DFT-PBE run on TlTe (I4/mcm, tetragonal), biaxially strained by +1% in the (100) plane (remark: doubtful) finished: density of states within about 0.4 eV of the Fermi level = 0.268 states/eV per atom, energy relative to the unstrained cell = 0.950 meV/atom
PBE+D3(BJ) run on TiMo₂ReS₈ (P3m1, trigonal) finished: density of states within about 0.4 eV of the Fermi level = 0.297 states/eV per atom, spin polarisation near the Fermi level = 18.05 %, largest spin moment on one atom = 0.454 μB
DFT-PBE run on Be₂Mn (P6₃/mmc, hexagonal), biaxially strained by +1.6% in the (0001) plane finished: density of states within about 0.4 eV of the Fermi level = 0.690 states/eV per atom, energy relative to the unstrained cell = 5.675 meV/atom, mean in-plane stress, positive in tension = 6.738 GPa
DFT (r2SCAN) run on CoFe (R-3m, rhombohedral) finished: density of states within about 0.4 eV of the Fermi level = 0.719 states/eV per atom, spin polarisation near the Fermi level = -68.42 %, largest spin moment on one atom = 2.800 μB [observed: CoFe (Pm-3m): ordered moment 2.9 μB (for Fe, ordered alloy, neutron diffraction and magnetometer)]
DFT (r2SCAN) run on TaHfW2N4 (Pmm2), Pmm2 order with 22% unlike pairs finished: density of states within about 0.4 eV of the Fermi level = 0.260 states/eV per atom, energy relative to the Pmm2 order with 44% unlike pairs = 55.41 meV/atom
DFT-PBEsol run on TiNb₃Al₂C₂ (P-3m1, trigonal) finished: density of states within about 0.4 eV of the Fermi level = 0.376 states/eV per atom
rev-vdW-DF2 run on Ge₂SbAlTe₅ (P3m1, trigonal), P3m1-ordered, unlike-pair fraction 30% finished: density of states within about 0.4 eV of the Fermi level = 0.179 states/eV per atom, energy relative to the P3m1 order with 20% unlike pairs = 5.902 meV/atom
PBE+D3 run on ordered Si₀.₅Ge₂.₅Sb₄ (Pm, monoclinic) finished: density of states within about 0.4 eV of the Fermi level = 0.308 states/eV per atom
PBE+SOC run on PbGe3 (Cm), on the lattice of SnGe3 finished: density of states within about 0.4 eV of the Fermi level = 0.146 states/eV per atom
DFT (r2SCAN) run on Zr₃NbO₈ (Pmm2, orthorhombic) (remark: doubtful) finished: density of states within about 0.4 eV of the Fermi level = 0.306 states/eV per atom
MS2 run on HfTi₅N₆ (P2/m, monoclinic) finished: density of states within about 0.4 eV of the Fermi level = 0.391 states/eV per atom
DFT-PBE run on simple cubic Sn (remark: doubtful) finished: density of states within about 0.4 eV of the Fermi level = 0.578 states/eV per atom
DFT (LDA) run on Cd₃Sn₂ZnO₆ (P4mm, tetragonal) finished: density of states within about 0.4 eV of the Fermi level = 0.078 states/eV per atom
r²SCAN+rVV10 run on Bi-2212 (Bi₂Sr₂CaCu₂O₈) (I4/mmm, tetragonal) (remark: doubtful) finished: density of states within about 0.4 eV of the Fermi level = 0.157 states/eV per atom
PBE+D3(BJ) run on WMoTe4 (Pm) finished: density of states within about 0.4 eV of the Fermi level = 0.334 states/eV per atom
GFN1-xTB (tight binding) run on TiMo₂TaS₈ (Pmm2, orthorhombic) (remark: doubtful: it relaxed to a cell whose proportions differ from the given one's by over 8%) finished: density of states within about 0.4 eV of the Fermi level = 0.595 states/eV per atom
PBE+D3 run on SnZnSe2 (P4mm), at 2 GPa finished: density of states within about 0.4 eV of the Fermi level = 0.274 states/eV per atom
DFT-PBE run on TaNbC2 (P-6m2), P-6m2 order with 100% unlike pairs (remark: doubtful) finished: density of states within about 0.4 eV of the Fermi level = 0.446 states/eV per atom
vdW-DF-cx run on ordered PtGe₀.₁₂₅Si₀.₈₇₅ (Pm, monoclinic), biaxially strained by +1.2% in the (001) plane finished: density of states within about 0.4 eV of the Fermi level = 0.262 states/eV per atom
DFT (LDA) run on TaSi₅C₆ (P31m, trigonal) (remark: doubtful) finished: density of states within about 0.4 eV of the Fermi level = 0.254 states/eV per atom
DFT-PBEsol run on NbWTi₂O₈ (Immm, orthorhombic), uniaxial strain ∥ [100]: +1.5% finished: density of states within about 0.4 eV of the Fermi level = 0.542 states/eV per atom, energy relative to the unstrained cell = 1.933 meV/atom, uniaxial stress, positive in tension = 4.035 GPa
DFT-PBE run on ZrVS₄ (P-3m1, trigonal) finished: density of states within about 0.4 eV of the Fermi level = 0.420 states/eV per atom, spin polarisation near the Fermi level = 72.32 %, largest spin moment on one atom = 1.143 μB
DFT-PBEsol run on TaMoN₂ (C2/m, monoclinic), uniaxial strain ∥ [010]: -2.4% finished: density of states within about 0.4 eV of the Fermi level = 0.380 states/eV per atom
PBE+D3(BJ) run on TiMo3S4Se4 (Pm) finished: density of states within about 0.4 eV of the Fermi level = 0.297 states/eV per atom
rev-vdW-DF2 run on V2WMoTe8 (P3m1), -1% biaxial strain in the (0001) plane finished: density of states within about 0.4 eV of the Fermi level = 0.377 states/eV per atom, spin polarisation near the Fermi level = -17.90 %, largest spin moment on one atom = 0.835 μB, energy relative to the unstrained cell = 2.179 meV/atom, mean in-plane stress, positive in tension = -1.342 GPa
DFT (r2SCAN) run on ZrMo₃Se₃Te₅ (Pm, monoclinic), biaxially strained by +1.5% in the (001) plane finished: density of states within about 0.4 eV of the Fermi level = 0.434 states/eV per atom
LAK run on HfZrNb2Se8 (Pmm2), at 7.5 GPa finished: density of states within about 0.4 eV of the Fermi level = 0.365 states/eV per atom
DFT-PBEsol run on IrMn (P4/mmm, tetragonal) finished: density of states within about 0.4 eV of the Fermi level = 0.992 states/eV per atom, largest spin moment on one atom = 2.079 μB
DFT (r2SCAN) run on Ge2Pb5C5 (P3m1), at 1 GPa finished: density of states within about 0.4 eV of the Fermi level = 0.303 states/eV per atom
DFT-PBEsol run on Ag5Zn8 (I-43m), +3% uniaxial strain along [111] (remark: doubtful) finished: density of states within about 0.4 eV of the Fermi level = 0.190 states/eV per atom, energy relative to the unstrained cell = 3.268 meV/atom
DFT-PBEsol run on W4Mo2Ir3Ag3 (Pm), -3% biaxial strain in the (001) plane, other dimensions held finished: density of states within about 0.4 eV of the Fermi level = 0.585 states/eV per atom, energy relative to the unstrained cell = 63.77 meV/atom, mean in-plane stress, positive in tension = -24.03 GPa
RPBE run on Mo2ZrN3 (P-6m2) finished: density of states within about 0.4 eV of the Fermi level = 0.547 states/eV per atom